Simulation summary

[DD-PBE0 on HSE06 geometries] 4H-SiC [P6_3mc], V_{Si}–V_{C} complex, 4H polytype, charge 0, spin 1, on the hexagonal site of Si and the quasi-cubic site of C, about Cs symmetry, nucleus: C with 4 Si at 1.88 to 1.90 Å, 2.98 Å from the atom with the most spin (remark: the ground state is unsure): isotropic HFCC for ¹³C = 7.64 MHz, b(¹³C) (where A∥ = a + 2b) = 1.60 MHz, spin-up minus spin-down electron count in the atom's Voronoi cell = 0.030 electrons
[DFT-r2SCAN] non-crystalline InGaZnO4, In atom (bonded to 5 O; 3.93 Å from the defect) at interstitial H (charge -1; as a hydroxyl; nearest metals Ga at 2.4 Å, Zn at 2.7 Å, In at 2.7 Å, Ga at 2.9 Å and Ga at 3.0 Å) (remark: not checked against measurements; a learned potential made the glass; metals trap two of the electrons, and in HSE06 such forms are almost never as stable as charge +1; includes a lasting rearrangement of the glass; without the cell's charged background, about 0.2 eV higher per unit of positive charge; with the core hole its sign may differ): initial-state indium 1s core-electron binding energy minus its mean value in the film without defects = 0.15 eV, initial-state In 1s core-level binding energy shift relative to the same atom in the defect-free structure = 0.04 eV
[ωB97M-V with measured sublimation enthalpies and rev-vdW-DF2's formation energy of the solid] the reaction RuH2(PF3)4(g) + 18 Al(CH3CH(CH2)CH3)3(g) → RuAl6(s) + 12 Al(CH3CH(CH2)CH3)2F(g) + 8 CH3CH(CH3)CH3(g) + 22 CH3C(CH2)CH3(g) + 2 H2(g) + 4 PH3(g) (remark: this method missed its lab check): ΔHr at 298 K = -0.78 eV
[PBEsol (partly with r2SCAN force constants) + T-matrix and Boltzmann transport] α-Al2O3 [R-3c], Se_{O}, defect charge q = 0, n_def = 1 × 10^20 cm^-3, T = 300 K, RTA solution (remark: the same calculation in r2SCAN missed its lab check): cut-off frequency below which phonon modes account for 50% of the lattice heat conduction = 4.2 THz, phonon mean-free-path threshold below which 50% of heat conduction occurs = 41 nm
[harmonic transition-state theory on RPBE//rev-vdW-DF2] surface reaction CH2C(CH2)CH2O* + O* ⟶ CH2C(CH2)CHO* + OH* on the Ru(0001) slab: log10(kf/s⁻¹) at 200 °C, per site at unit coverages = -1.6, log10(kf/s⁻¹) at 300 °C, per site at unit coverages = 1.0, log10(kf/s⁻¹) at 400 °C, per site at unit coverages = 2.8, log10 of the site-normalized backward rate constant in s⁻¹ at unit coverages, 300 °C = 2.6
[CCSD(T)//ωB97X-D3(BJ)] SbH(SiH3)⁻ formation by electron attachment to gas-phase SbH2(SiH3) with loss of a neutral hydrogen atom (remark: not checked against measurements): thermochemical threshold at 0 K = 1.02 eV
[ωB97M-V/SMD//B3LYP-D4 with no outer waters and a literature proton hydration energy] loss of H⁺ and H2O from the neutral complex [MoO2F2(H2O)2] to form [MoO2F2(OH)]⁻ in water (remark: this method missed its lab check; the method's mean absolute error on like measurements is 4.1 log units): ionisation constant pKa at 25 °C = 0.0, standard Gibbs free energy of reaction at 25 °C = 0.0 kJ/mol
[a collision-limit estimate on ωB97M(2)//PBE0-D3(BJ)] gas-phase reaction ScCl2(SMe) → ScCl2 + SMe (remark: not checked against measurements): common logarithm of an upper bound on the high-pressure-limit rate constant in s⁻¹ at 200 °C = -20.9, common logarithm of an upper bound on the high-pressure-limit rate constant in s⁻¹ at 300 °C = -14.1, common logarithm of an upper bound on the high-pressure-limit rate constant in s⁻¹ at 400 °C = -9.3
[r2SCAN+rVV10] polar orthorhombic (Pca21) HfO2 with Y on 12.5% of the cation sites and compensating vacancies on 3.12% of the O sites, stress-free, one quasi-random Hf28Y4O62 cell, uniform polarization reversal through the tetragonal structure: average volume per cation in the transition-state structure = 33.70 Å³, calculated VBM–CBM gap (at the transition state) = 4.5 eV
[LAK on r2SCAN geometries] a-In–Ga–Zn–O with cation ratio In:Ga:Zn = 4:2:3, Zn atom (bonded to 5 O at 1.92 to 2.25 Å), quenched, defect-free, sample ID 6 (remark: such values missed their lab check; a learned potential made the glass): ⁶⁷Zn quadrupole coupling constant (C_Q) = -17.0 MHz
[transition-state theory with Eckart tunneling on ωB97M-V//ωB97X-D3(BJ)] protonolysis reaction WCl5(g) + CH3OH(g) → W(CH3O)Cl4(g) + HCl(g) (remark: this method missed its lab check on rates; overstated, as the saddle lies below the reactants; strong spin-orbit coupling is left out): log10 of the fraction of collisions leading to reaction at 100 °C (high-pressure limit) = -3.5, log10 of the fraction of collisions leading to reaction at 200 °C (high-pressure limit) = -3.8, log10 of the fraction of collisions leading to reaction at 300 °C (high-pressure limit) = -3.9, log10 of the fraction of collisions leading to reaction at 400 °C (high-pressure limit) = -4.0
[LC-ωPBE] near-interface Si dangling bond (back bonds: 2 Si, 1 O) in SiO2 on Si(001), 1.2 Å into the Si from interface 1, total charge 0, reaction: Si• + HF → Si-F + H (remark: one path at one site in one model; the released atom ends up bonded, not free; not checked against measurements): initial-state energy relative to the isolated neutral dangling bond and gas-phase HF = -0.19 eV, apparent activation energy relative to the separated neutral dangling bond and gas-phase HF = 0.95 eV, energy of the reaction-path end point relative to the neutral dangling bond and HF at infinite separation = -1.19 eV, reaction energy at infinite separation of reactants and products = -0.40 eV